Calculated properties

With PBEsol, we obtain for HfZr2GeO8 (Amm2) a formation energy from the elements of -3.01 eV/atom.
With HSE06, we obtain for PbZnS2 (R-3m) a calculated E$_{g}$ of 0.77 eV.
Calculations on TiSn$_{2}$S$_{6}$ (P-3m1) with PBE+D3(BJ) yield a volume per atom of 21.1 Å³/atom.
With PBEsol, we obtain for WCr3Al2C2 (P3m1) a N(E) within ~0.2 eV of E$_{F}$ of 0.791 states/eV per atom.